compound & symmetry & case & theory & remark & substitution energy E_sub [eV] \\
\hline
cubic magnesium silicide & Fm-3m, No. 225 & Pd-on-Mg substitution, 1 in 32 & PBEsol & - & 0.25 \\
In2Ga6Se7S & - & Br-on-Se substitution (site 1 of 7) in a sheet, 1 in 14 & HSE06 & doubtful: this method may have relaxed the cell to another structure than the given one & 1.47 \\